Computed values

GGA-PBEsol gives SrCaIn2Sn8 in C2/m an average distance from Sr to its 14 nearest neighbors of 3.573 Å and an average distance from Ca to its 14 nearest neighbors of 3.560 Å.

r²SCAN gives ordered Ba0.5Sr0.5MgZn2Ge2 in No. 12 an average distance from Sr to its 14 nearest neighbors of 3.530 Å and an average distance from Ba to its 14 nearest neighbors of 3.531 Å.